First-principles data

* triclinic Ca10Al3Ti4Ta3Si10O50 (P-1): r2SCAN meta-GGA magnetization M 0.00 μ_B/atom
* monoclinic Nb6C5: r2SCAN meta-GGA magnetization M 0.00 μ_B/atom
* orthorhombic Pt3GaSi5 (Pmn21): r2SCAN meta-GGA magnetization M 0.00 μ_B/atom
* LiVF6 (P-31c): r2SCAN+U+rVV10 magnetization M 0.00 μ_B/atom
* monoclinic Os3As2S4 (P21): r2SCAN meta-GGA magnetization M 0.00 μ_B/atom
* orthorhombic Cd3ZnO4 (Pmn21): r2SCAN meta-GGA magnetization M 0.00 μ_B/atom
* B3As2P (Cc): HSE06+D3 magnetization M 0.00 μ_B/atom
* tetragonal Li2Ag4Ca3Mg3F18 (P4/mbm): r2SCAN+rVV10 magnetization M 0.00 μ_B/atom
* trigonal KZr2Ir3Pd2Al2SbAs (P3m1): r2SCAN meta-GGA magnetization M 0.00 μ_B/atom
* La2NiO4 (Cmce): r2SCAN+U+rVV10 magnetization M 0.00 μ_B/atom
* trigonal RbBa3Ir6O19 (P-3m1): r2SCAN meta-GGA magnetization M 0.03 μ_B/atom
* Ba2GeO4 (Pna21): HSE06 hybrid DFT magnetization M 0.00 μ_B/atom
* AlZrF7 (Cmme): r2SCAN meta-GGA magnetization M 0.00 μ_B/atom
* monoclinic KNa2CuAg2As2 (C2/m): r2SCAN meta-GGA magnetization M 0.00 μ_B/atom
* α-copper niobate: r2SCAN meta-GGA magnetization M 0.00 μ_B/atom
* HgSc2Se4 (Fd-3m): r2SCAN meta-GGA magnetization M 0.00 μ_B/atom
* orthorhombic tantalum pentoxide (Ta2O5) (Pnma): HSE06 hybrid DFT magnetization M 0.00 μ_B/atom
* hexagonal IrCu (P63/mmc): r2SCAN meta-GGA (remark: the magnetic order is undecided) magnetization M 0.07 μ_B/atom
* orthorhombic Li2HgSiO4 (Pnma): r2SCAN meta-GGA magnetization M 0.00 μ_B/atom
* Mg3Ru2 (P4/mbm): r2SCAN meta-GGA magnetization M 0.29 μ_B/atom
* stannite Cu2CdGeTe4: HSEsol magnetization M 0.00 μ_B/atom
* Zr5IrTe3 (C2/m): r2SCAN meta-GGA magnetization M 0.00 μ_B/atom
* Mg7RuMo16O56 (P1): HSE06 hybrid DFT magnetization M 0.00 μ_B/atom
* orthorhombic SbAsSeS2 (Pnma): r2SCAN+D4 magnetization M 0.00 μ_B/atom
* Sc2Nb2Al3 (P6/mmm): r2SCAN meta-GGA magnetization M 0.00 μ_B/atom
* CsPt2Ga (I-42d): r2SCAN+rVV10 magnetization M 0.00 μ_B/atom
* rutile-type zirconia: HSE06 hybrid DFT magnetization M 0.00 μ_B/atom
* orthorhombic B3ON2F (Pnma): r2SCAN+rVV10 magnetization M 0.00 μ_B/atom
* MgZrSb (P4/nmm): r2SCAN meta-GGA magnetization M 0.00 μ_B/atom
* LiBS2 (I-42d): r2SCAN meta-GGA magnetization M 0.00 μ_B/atom
* Ta3SbO9 (Pnma): r2SCAN meta-GGA magnetization M 0.00 μ_B/atom
* hexagonal CsKC14Bi6 (P6): r2SCAN+rVV10 magnetization M 0.00 μ_B/atom